{"formula": "ordered Hf0.25Zr0.75N", "sg": "P-6m2", "case": "Hf_Zr⁰ (site 2 of 2), periodic cell with 32 atoms", "xc": "r2SCAN meta-GGA", "average nearest-neighbor outward relaxation at the defect site [angstrom]": -0.021, "maximum atomic displacement in the host lattice [angstrom]": 0.021}
{"formula": "ordered Ga0.375Al0.625As", "sg": "Pm", "case": "As_Ga⁰ (site 2 of 3), periodic cell with 64 atoms", "xc": "r2SCAN meta-GGA", "average nearest-neighbor outward relaxation at the defect site [angstrom]": 0.144, "maximum atomic displacement in the host lattice [angstrom]": 0.163}
{"formula": "HfCo2P2", "sg": "P-3m1", "case": "neutral Hf vacancy, 30-atom cell", "xc": "r2SCAN meta-GGA", "average nearest-neighbor outward relaxation at the defect site [angstrom]": -0.034, "maximum atomic displacement in the host lattice [angstrom]": 0.034}
{"formula": "Cd5Zn3S7Se", "sg": "P3m1", "case": "neutral Se-on-S antisite (site 7 of 7), 48-atom cell", "xc": "r2SCAN meta-GGA", "average nearest-neighbor outward relaxation at the defect site [angstrom]": 0.088, "maximum atomic displacement in the host lattice [angstrom]": 0.092}
{"formula": "La2Cu3Ga4Ge", "sg": "P-4m2", "case": "Ge_Cu⁰ (4-fold site), periodic cell with 40 atoms", "xc": "r2SCAN meta-GGA", "average nearest-neighbor outward relaxation at the defect site [angstrom]": 0.090, "maximum atomic displacement in the host lattice [angstrom]": 0.131}
{"formula": "Li4Fe3CoO8", "sg": "C2/m", "case": "Li_Fe⁰ (site 2 of 2), periodic cell with 32 atoms", "xc": "DFT (PBEsol)", "average nearest-neighbor outward relaxation at the defect site [angstrom]": 0.003, "maximum atomic displacement in the host lattice [angstrom]": 0.142}
{"formula": "SrLa5In6", "sg": "Immm", "case": "neutral Sr-on-La antisite (site 2 of 3), 24-atom cell", "xc": "r2SCAN meta-GGA", "average nearest-neighbor outward relaxation at the defect site [angstrom]": 0.059, "maximum atomic displacement in the host lattice [angstrom]": 0.093}
{"formula": "Pb6SnSe4Te3", "sg": "Cm", "case": "Se_Pb⁰ (site 4 of 6), periodic cell with 42 atoms", "xc": "r2SCAN meta-GGA", "average nearest-neighbor outward relaxation at the defect site [angstrom]": 0.049, "maximum atomic displacement in the host lattice [angstrom]": 0.212}
{"formula": "VPt6Pd", "sg": "P4/mmm", "case": "Va_Pt⁰ (next to 2 Pd, 8 Pt and 2 V), periodic cell with 32 atoms", "xc": "r2SCAN meta-GGA", "average nearest-neighbor outward relaxation at the defect site [angstrom]": -0.074, "maximum atomic displacement in the host lattice [angstrom]": 0.153}
{"formula": "YZr3Al8", "sg": "R3m", "case": "Va_Al⁰ (site 4 of 4), periodic cell with 36 atoms", "xc": "r2SCAN meta-GGA", "average nearest-neighbor outward relaxation at the defect site [angstrom]": -0.142, "maximum atomic displacement in the host lattice [angstrom]": 0.205}
{"formula": "La2Zn2In3", "sg": "P2_1/m", "case": "Va_In⁰ (6-fold site), periodic cell with 28 atoms", "xc": "r2SCAN meta-GGA", "average nearest-neighbor outward relaxation at the defect site [angstrom]": 0.092, "maximum atomic displacement in the host lattice [angstrom]": 0.590}
{"formula": "Mg4RhAu2Ag", "sg": "R-3m", "case": "Rh_Mg⁰ (next to 3 Ag, 4 Au, 6 Mg and 1 Rh), periodic cell with 32 atoms", "xc": "r2SCAN meta-GGA", "average nearest-neighbor outward relaxation at the defect site [angstrom]": -0.029, "maximum atomic displacement in the host lattice [angstrom]": 0.123}
{"formula": "NbWTi2O8", "sg": "Cmm2", "case": "Va_O⁰ (site 1 of 4), periodic cell with 24 atoms", "xc": "r2SCAN meta-GGA", "average nearest-neighbor outward relaxation at the defect site [angstrom]": -0.007, "maximum atomic displacement in the host lattice [angstrom]": 0.268}
{"formula": "Ba5Bi3O", "sg": "Fmmm", "case": "Va_O⁰, periodic cell with 36 atoms", "xc": "r2SCAN meta-GGA", "average nearest-neighbor outward relaxation at the defect site [angstrom]": 0.270, "maximum atomic displacement in the host lattice [angstrom]": 0.357}
{"formula": "Al3NP2", "sg": "P6_3mc", "case": "Va_Al⁰ (next to 1 N), periodic cell with 48 atoms", "xc": "r2SCAN meta-GGA", "remark": "doubtful: the result may have an error that comes from the set-up or the analysis", "average nearest-neighbor outward relaxation at the defect site [angstrom]": 0.198}
{"formula": "ordered Cd0.4Hg0.6S0.6Se0.4", "sg": "Imm2", "case": "Va_Se⁰ (site 1 of 2), periodic cell with 30 atoms", "xc": "r2SCAN meta-GGA", "average nearest-neighbor outward relaxation at the defect site [angstrom]": -0.316, "maximum atomic displacement in the host lattice [angstrom]": 1.010}